Calculated properties

palladium gold germanide (PdAuGe2) (space group P-3m1, trigonal); r2SCAN; electric field gradient V_zz at Au: -14.8 ×10²¹ V/m²; electric field gradient asymmetry η at the gold nucleus: 0.00
intermetallic LaCo4Ga6 (space group P-6m2, hexagonal); r2SCAN; electric field gradient V_zz at La: -8.06 ×10²¹ V/m²; electric field gradient asymmetry η at the lanthanum nucleus: 0.02; magnitude of the La quadrupole coupling constant: 40.2 MHz; highest nuclear quadrupole resonance frequency of lanthanum: 8.60 MHz
intermetallic Sc3Au2Al (space group P4/mmm, tetragonal); r2SCAN; electric field gradient V_zz at Au: -4.61 ×10²¹ V/m²; electric field gradient asymmetry η at the gold nucleus: 0.00; magnitude of the Au quadrupole coupling constant: 61.0 MHz; highest nuclear quadrupole resonance frequency of gold: 30.5 MHz
ZrRhAu2 (space group I4/mmm); r2SCAN; electric field gradient V_zz at Au: -6.98 ×10²¹ V/m²; electric field gradient asymmetry η at the gold nucleus: 0.00; magnitude of the Au quadrupole coupling constant: 92.3 MHz; highest nuclear quadrupole resonance frequency of gold: 46.2 MHz
RbAuZrS3 (space group P21/m); r2SCAN+rVV10; electric field gradient V_zz at Rb: 4.47 ×10²¹ V/m²; electric field gradient V_zz at Au: 23.6 ×10²¹ V/m²; electric field gradient asymmetry η at the gold nucleus: 0.10
intermetallic Sc4Pd5Pt4 (space group I4/m, tetragonal); r2SCAN; electric field gradient V_zz at Pt: 10.1 ×10²¹ V/m²; electric field gradient asymmetry η at the platinum nucleus: 0.52
anti-Th3P4-type Nd4Bi3; r2SCAN+rVV10; electric field gradient V_zz at Bi: 17.0 ×10²¹ V/m²; electric field gradient asymmetry η at the bismuth nucleus: 0.00; magnitude of the Bi quadrupole coupling constant: 174 MHz; highest nuclear quadrupole resonance frequency of bismuth: 29.0 MHz
cerium ruthenium gold silicide (Ce3Ru2Au2Si4) (space group Immm, orthorhombic); r2SCAN; electric field gradient V_zz at Au: 38.6 ×10²¹ V/m²; electric field gradient asymmetry η at the gold nucleus: 0.15
intermetallic Mg4IrCu2 (space group R-3m, rhombohedral); r2SCAN; electric field gradient V_zz at Ir: -4.95 ×10²¹ V/m²; electric field gradient asymmetry η at the iridium nucleus: 0.00; magnitude of the Ir quadrupole coupling constant: 97.6 MHz; highest nuclear quadrupole resonance frequency of iridium: 48.8 MHz
Tl2CaHgF6 (space group P-1); r2SCAN; electric field gradient V_zz at Hg: 7.10 ×10²¹ V/m²; electric field gradient asymmetry η at the mercury nucleus: 0.79; magnitude of the Hg quadrupole coupling constant: 66.4 MHz; highest nuclear quadrupole resonance frequency of mercury: 36.5 MHz
palladium gold germanide (Pd8AuGe2) (space group Immm, orthorhombic); r2SCAN; electric field gradient V_zz at Au: 2.97 ×10²¹ V/m²; electric field gradient asymmetry η at the gold nucleus: 0.12; magnitude of the Au quadrupole coupling constant: 39.3 MHz; highest nuclear quadrupole resonance frequency of gold: 19.7 MHz
Hf4AgAu (space group P4/mmm); r2SCAN; electric field gradient V_zz at Au: -22.7 ×10²¹ V/m²; electric field gradient asymmetry η at the gold nucleus: 0.00; magnitude of the Au quadrupole coupling constant: 300 MHz; highest nuclear quadrupole resonance frequency of gold: 150 MHz
La2Rh3IrGa4 (space group P-4m2); r2SCAN; electric field gradient V_zz at Ir: 26.2 ×10²¹ V/m²; electric field gradient asymmetry η at the iridium nucleus: 0.00
intermetallic Y3Pt2Ga4 (space group C2/m, monoclinic); r2SCAN; electric field gradient V_zz at Pt: 47.6 ×10²¹ V/m²; electric field gradient asymmetry η at the platinum nucleus: 0.11
LaCu3Au2 (space group P6/mmm); r2SCAN; electric field gradient V_zz at Au: -18.3 ×10²¹ V/m²; electric field gradient asymmetry η at the gold nucleus: 0.00; magnitude of the Au quadrupole coupling constant: 242 MHz; highest nuclear quadrupole resonance frequency of gold: 121 MHz
cerium palladium antimonide (CePdSb2) (space group P4/nmm, tetragonal); r2SCAN; electric field gradient V_zz at Pd: 2.78 ×10²¹ V/m²; electric field gradient asymmetry η at the palladium nucleus: 0.43; magnitude of the Pd quadrupole coupling constant: 44.4 MHz; highest nuclear quadrupole resonance frequency of palladium: 12.9 MHz